r2SCAN meta-GGA run on As substituting for Si at the Σ11 (113)[1-10] symmetric tilt grain boundary in fluorite NiSi2, substituting on the most open Si site, one solute atom per 0.72 nm² (remark: not checked against measurements) finished: ΔE_seg from a substitutional site in bulk NiSi2 (negative = attractive) = -0.58 eV